formula	space group	functional	bulk modulus B [GPa]
orthorhombic Fe3Co4Ni	Amm2, #38	EAM (force field)	159
hexagonal CsZnBr3	P6_3/mmc, #194	PBEsol	15
rhombohedral ZnCd3TeSe3	R3m, #160	Stillinger-Weber (force field)	55
monoclinic SnPb5C2Ge4	C2, #5	PET-OMAD-S (machine-learned potential)	51